Calculated properties

r2SCAN+rVV10 predicts that the (010) surface of Sr5Sb2O2 [Ima2] has a surface energy of 0.74 J/m2. r2SCAN+rVV10 gives CsKNaAlH2F4 (001) [I-4m2] a surface energy of 0.49 J/m2.